Calculated properties

LaAu3In4 in P4/mmm, Pt substituting for Au (5-fold site), 1 in 12 by hybrid DFT (HSE06) → substitution energy -0.69 eV
MgAg3Ga3(10-11) surface in R-3m, No. 166, 12.6 Å film by DFT (PBEsol) → work function 4.38 eV
KBiSTe in R3m, No. 160, neutral Bi-on-S antisite defect (Bi_S), 28-atom cell by r2SCAN+D4 → net spin moment of the cell 1 μB, largest spin moment on one atom 0.332 μB
HfZr2Zn3(1 0 1) surface in P4/mmm, No. 123, 12.4 Å film by DFT (r2SCAN) → mean distance to the nearest neighbour 2.822 Å, distance between the film's outermost nuclei 11.66 Å, shortest distance between two atoms 2.787 Å
Sc6AgTe2 in P-62m, neutral Ag-on-Sc antisite (4-fold site), 27-atom cell, from the pure elements by DFT (LDA) (remark: doubtful: it includes the strain energy of another functional's geometry) → formation energy 0.68 eV
Cu21Si2Ge in Immm by DFT (PBEsol) → formation energy -0.05 eV/atom
TiNb2Ru3(10-10) surface in P-3m1, No. 164, 15.2 Å film by vdW-DF3-opt2 (remark: doubtful: it includes the strain energy of another functional's geometry) → surface energy 2.51 J/m2
Ta4NiP(1 0 1) surface in P4/mcc, No. 124, 5.7 Å film by DFT (r2SCAN) → surface energy 2.67 J/m2
Rb3RhH6 in Fm-3m, No. 225, Cs substitutional on Rb (Cs_Rb) (6-fold site), 1 in 12 by DD-PBE0 → calculated widest gap near the Fermi level 5.684 eV, calculated gap between filled and empty levels 5.684 eV
Cu3Au-type TiPt3, Ru substitutional on Ti (Ru_Ti), 1 in 8 by DFT (r2SCAN) (remark: doubtful) → substitution energy 3.76 eV
ilmenite-type MgSiO3, Te substitutional on Si (Te_Si), 1 in 8 by hybrid DFT (HSE06) (remark: doubtful: it includes the strain energy of another functional's geometry) → substitution energy 8.71 eV
stannite Cu2HgSiTe4 in I-42m, Hf substituting for Hg, 1 in 5 by DFT (PBEsol) (remark: doubtful) → net spin moment of the cell 0.500 μB, largest spin moment on one atom 0.216 μB